Computed values

Crystal	Symmetry	Theory	Net magnetic moment [μB/atom]
Fr2KCrF6	Fm-3m	r²SCAN+U	0.30